OFR2 predicts that AgInSe2 (#166) (remark: doubtful: it includes the strain energy of another functional's geometry) has a formation energy of -0.41 eV/atom. As measured, AgInSe2 (I-42d) has a formation enthalpy of -241.8 kJ/mol.

PBEsol+D3(BJ) gives Ba3Bi2S8 (#164) a volume of 27.1 Å³/atom.

LDA predicts that Si substituting for Ga (14-fold site) in ScCoGa3 (Pm-3m) (1 in 18) (remark: doubtful: it includes the strain energy of another functional's geometry) has a substitution energy of 0.08 eV.

LDA gives LaTi2O6 (#121) a density of states within about 0.4 eV of the Fermi level of 0.489 states/eV per atom.

vdW-DF2 gives AgAl7 (R-3m) a density of states within about 0.4 eV of the Fermi level of 0.356 states/eV per atom.

HSE06 gives a MgNiIn(010) slab (#62) (4.3 Å film) (remark: doubtful: it includes the strain energy of another functional's geometry) a surface energy of 0.89 J/m2.

r²SCAN predicts that Y2CoAl (#123) has a density of states within about 0.4 eV of the Fermi level of 0.479 states/eV per atom, a spin polarisation near the Fermi level of 16.07 % and a largest spin moment on one atom of 1.566 μB.

HSE06 gives the (110) surface of Nb2MoNi (P4/mmm) (4.5 Å film) a work function of 4.28 eV.

r²SCAN gives RbAu2PSe4 (#23) a calculated smallest direct gap of 1.452 eV.

HSE06 gives BaGaTaO5 (#15) a formation energy of -2.76 eV/atom.

LDA predicts that a Sc4AsSe4(110) slab (#87) (12.0 Å film) has a density of states within about 0.2 eV of the Fermi level of 0.324 states/eV per atom.

HISS predicts that a Pd3In(0001) slab (#194) (20.4 Å film) has a density of states within about 0.2 eV of the Fermi level of 0.254 states/eV per atom.